We ran r2SCAN with HSE06's shift on a-PbO–Al2O3–Bi2O3–TeO2 (30.4 mol% PbO, 9.9 mol% Al2O3, 7 mol% Bi2O3, 52.6 mol% TeO2) (remark: a learned potential made the glass) and found that its calculated E_g (Tauc) is 3.48 eV and its real part of the refractive index at 633 nm is 2.147.
We ran HSE06 on a-Sb25Te75 (remark: a learned potential made the glass) and found that its calculated electronic band gap ignoring tail states is 1.09 eV.
We ran r²SCAN on a-Se73Ge15P12 (remark: a learned potential made the glass) and found that its static dielectric constant ε_0 is 8.91.
We ran r2SCAN+rVV10 on a-HfO2–TiO2–Ta2O5 (57.8 mol% HfO2, 35.3 mol% TiO2, 7 mol% Ta2O5) (remark: a learned potential made the glass) and found that its volumetric mass density is 7.666 g cm⁻³, its E-modulus is 137 GPa, its average cation coordination number is 6.22, its average bond length d_avg is 2.050 angstrom and its formation energy is -3.49 eV/atom.
When a-TiO2–GeO2–Al2O3 (78.9 mol% TiO2, 15.8 mol% GeO2, 5.3 mol% Al2O3) is calculated with r²SCAN (remark: a learned potential made the glass), the static dielectric constant ε_0 is 21.7.
We ran r²SCAN on amorphous Ti39Ta35Sc26 oxide (remark: a learned potential made the glass) and found that its static dielectric constant ε_0 is 22.6.
When a-Se45Sb35As20 is calculated with r2SCAN with HSE06's shift (remark: a learned potential made the glass), the real part of the refractive index at 1550 nm is 3.496.
We ran r2SCAN with HSE06's shift on a-Si29S24Se24Ge23 (remark: a learned potential made the glass) and found that its real part of the refractive index at 1550 nm is 2.741.